Calculated properties

## TiN (titanium mononitride) [Fm3̄m, no. 225], A step, running along a close-packed direction and exposing a square microfacet, on Ti-terminated (111) terraces, monolayer-high step from the (223) vicinal, 12.0 Å wide terraces, unreconstructed, second-lowest-energy termination (PBEsol, μ midway between pure-element limits), nitrogen-rich by 0.33 atoms per period vs crystal and terraces, least-coordinated Ti has 3 neighbours, for the Ti with coordination 5 within 2.53 Å
GGA-PBEsol results
atomic shift from the bulk-truncated position perpendicular to the vicinal plane (positive toward the vacuum): -0.02 angstrom
average bond length change relative to bulk: -0.5 %
centre of the occupied d band (εd − EF): -3.17 eV

## Ta-terminated (0001) face of θ-TaN, ordered monolayer of the thiol C4H10S (R-SH → RS* + ½ H2, R = butyl)
rev-vdW-DF2 results
remark: this kind of calculation missed its lab check
packing density with the lowest energy per molecule among 3.84, 4.48 and 5.38: 4.48 molecules/nm²

## amorphous oxide of Ga and Zn in the atomic ratio 1:5, O atom (bonded to 1 Ga and 2 Zn; 2.99 Å from the defect) at interstitial H (charge -1; as a hydroxyl; nearest metals Ga at 2.3 Å, Zn at 2.6 Å, Zn at 2.7 Å, Ga at 2.7 Å and Ga at 3.4 Å)
r²SCAN results
remark: not checked against measurements; a learned potential made the glass; metals trap two of the electrons, and in HSE06 such forms are almost never as stable as charge +1; without the cell's charged background, about 0.2 eV higher per unit of positive charge; with the core hole its sign may differ
O 1s binding energy shift in the initial-state approximation, relative to the O mean in the pristine film: -0.40 eV
O 1s BE shift (initial state only, same atom, defective minus pristine): -0.12 eV

## gaseous Pt(MeCp), name: (methylcyclopentadienyl)platinum
G0W0@ωB97X-D3(BJ)//ωB97X-D3(BJ) results
remark: not checked against measurements
vertical ionization energy from occupied level 13 (counted from the HOMO, degenerate levels as one): 13.1 eV
vertical ionization energy from occupied level 14 (counted from the HOMO, degenerate levels as one): 14.1 eV
vertical ionization energy from occupied level 15 (counted from the HOMO, degenerate levels as one): 14.6 eV
vertical ionization energy from occupied level 16 (counted from the HOMO, degenerate levels as one): 16.6 eV
vertical ionization energy from occupied level 17 (counted from the HOMO, degenerate levels as one): 17.4 eV
vertical ionization energy from occupied level 18 (counted from the HOMO, degenerate levels as one): 18.0 eV

## amorphous In-Ga-Zn-O (In:Ga:Zn = 2:1:1), O atom (bonded to 1 In and 2 Ga at 1.82 to 2.11 Å), quenched structure 8, no defects
r²SCAN results
remark: such values missed their lab check; a learned potential made the glass
oxygen-17 quadrupolar coupling C_Q: 6.13 MHz
η (EFG): 0.28

## clean Ru(0001), band of the umbrella of CH3 bonded to Pt (the lower in wavenumber of 2 such; 2 modes per cell) at the reacting site after the step Pt(MeCp)Me3 → C9H15Pt* + H* (Pt(MeCp)Me3 dissociates at a C-H bond of the ring's methyl), cell area 1.0 nm²
rev-vdW-DF2 results
remark: not checked against measurements; the product may have lower forms
IR intensity per cell with the field normal to the surface: 0.0 km/mol

## (101) surface of α-cristobalite SiO₂ with a single-silanol density of 4.9 nm⁻², surface O atom (bonded to Si, and to Ru of the adsorbate; 0.4 Å below the adsorbate-free surface's top heavy atom) beside the adsorbed product of the step O-Ru(C5H5)* + HCOOH → O-Ru(O2CH)* + CpH (earlier: RuCp2 binds at O-H and loses Cp as CpH), surface coverage 0.61 nm⁻²
HSE06 ΔSCF on r2SCAN+rVV10 geometries results
remark: its lab check passed, but had no case like this; the product may have lower forms
O 1s BE (vs. E_vac of the adsorbate-free surface, one-point calibration to experiment): 536.36 eV
O 1s binding energy shift relative to the substrate peak: -1.59 eV

## splitting of CCH₂CHCCCHCHC* into co-products CCH₂CHCC* and CHCHC* on the (100) face of iridium
RPBE//rev-vdW-DF2 results
activation energy (Ea) relative to the adsorbed reactant state: 1.68 eV